Computed values

When V5Cu(010) surface (Cmmm) (12.0 Å film) is calculated with vdW-DF-cx, the density of states within about 0.2 eV of the Fermi level is 1.588 states/eV per atom.

When Ru5Ir6Co (Immm) is calculated with PET-OMat-S (machine-learned potential), the volume is 13.9 Å³ per atom.

When Cs2MgSnTe4(100) surface (I-42m) (9.0 Å film) is calculated with N12-SX (remark: doubtful: it includes the strain energy of another functional's geometry), the surface energy is 0.15 J/m².

We ran DFT-PBEsol on a neutral Mn vacancy defect in a sheet of TiMn2S6 (27-atom cell) (remark: doubtful: the moment doesn't fit the electron count, so bands are partly filled on this k-mesh) and found that its density of states within about 0.4 eV of the Fermi level is 0.364 states/eV per atom, its spin polarisation near the Fermi level is -18.09 %, its net spin moment of the cell is 13.41 μB and its largest spin moment on one atom is 2.589 μB.

When MgZrNi2(010) surface (Amm2) (10.1 Å film) is calculated with r²SCAN+rVV10, the work function is 3.84 eV.

When CuIn(100) surface (I4/m) (9.4 Å film) is calculated with DFT-r2SCAN, the mean distance to the nearest neighbour is 2.588 Å, the distance between the film's outermost nuclei is 8.129 Å and the shortest distance between two atoms is 2.443 Å.

When a (0001) film of barium (about 14 Å thick) is calculated with MS-PBEl, the density of states within about 0.2 eV of the Fermi level is 1.788 states/eV per atom.

We ran DFT-r2SCAN on Sr2MgPd4Sb3 (P-4m2) and found that its density of states within about 0.4 eV of the Fermi level is 0.407 states/eV per atom.

When MnPd4Cu4 (I4/mmm) is calculated with DFT-r2SCAN, the density of states within about 0.4 eV of the Fermi level is 0.389 states/eV per atom, the spin polarisation near the Fermi level is -6.46 % and the largest spin moment on one atom is 4.074 μB.

We ran DFT-PBEsol on LaRhGe(11-20) surface (P6_3/mmc) (8.5 Å film) and found that its work function is 3.88 eV.

We ran r²SCAN+SOC on Zr6AlTe2 (P31m) and found that its density of states within about 0.4 eV of the Fermi level is 0.723 states/eV per atom.

When V4AuCuC2(11-20) surface (P-6m2) (5.8 Å film) is calculated with PET-OMAD-S (machine-learned potential), the surface energy is 2.72 J/m².